We ran HSE06+D3(BJ) on an As substitutional on S (site 1 of 3) in SnHfS₃Se in P1̄ (1 of 12 replaced) and found that its computed largest energy gap near the Fermi level is 0.628 eV, its computed gap between the highest occupied and lowest unoccupied levels is 0.000 eV, its total spin moment per cell is 1 μ_B and its maximum site-projected spin moment is 0.393 μ_B. We ran M08-HX on HfTi3O8 in Immm and found that its computed largest energy gap near the Fermi level is 6.894 eV and its computed gap between the highest occupied and lowest unoccupied levels is 6.894 eV.